Within HSE06 at r2SCAN's lattice, the complex formed by Si incorporated on the Al sublattice and Si incorporated on the Al sublattice in AlN (aluminum nitride) (0 charge state, slightly distorted from Cs to C1 symmetry) is found to have a bond length Si-N (the shortest at the defect) of 1.709 Å and a mean distance from Si to 3 N neighbours (for the defect's Si with the longer distance to its nearest N) of 1.787 Å.